r2SCAN run on amorphous InGaZnO4 of low density (4.75 g/cm³), O atom (bonded to 1 In, 1 Ga and 2 Zn at 1.90 to 2.22 Å), defect-free, quenched sample 3 (remark: such values missed their lab check; a learned potential made the glass) finished: ¹⁷O quadrupolar coupling constant C_Q = 1.99 MHz, EFG tensor asymmetry = 0.45